Task: estimate the DFT-HSE06 result for antimony replacing gallium in zinc-blende AsGa (F4̄3m) (most stable geometry for each charge state).
Answer: (+2/+1) charge transition level above the VBM at -1.5% hydrostatic volume change 0.770 eV, (+2/+1) charge transition level above the VBM at +1.5% hydrostatic volume change 0.742 eV, CTL (+2/+1) referenced to the valence band edge, -2% in-plane biaxial strain on (001) 0.687 eV, CTL (+2/+1) referenced to the valence band edge, +2% in-plane biaxial strain on (001) 0.589 eV, CTL (+2/+1) referenced to the valence band edge at -1% strain, uniaxial loading along [110] 0.696 eV and CTL (+2/+1) referenced to the valence band edge at +1% strain, uniaxial loading along [110] 0.709 eV

Q: What does DFT-HSE06 give for the magnesium–niobium complex (Mg_Hf–Nb_Hf) in monoclinic HfO₂ (most stable geometry for each charge state) (remark: the supercell may bias an open shell's anisotropy; its two charges lie on unlike sites or axes; not checked against measurements)?
A: The (-1/-2) charge transition level above the VBM at -1.5% hydrostatic volume change is 4.357 eV, the (-1/-2) charge transition level above the VBM at +1.5% hydrostatic volume change is 4.208 eV, the CTL (-1/-2) referenced to the valence band edge, -2% in-plane biaxial strain on (001) is 4.445 eV, the CTL (-1/-2) referenced to the valence band edge, +2% in-plane biaxial strain on (001) is 4.158 eV, the CTL (-1/-2) referenced to the valence band edge at -1% strain, uniaxial loading along [100] is 4.327 eV and the CTL (-1/-2) referenced to the valence band edge at +1% strain, uniaxial loading along [100] is 4.218 eV.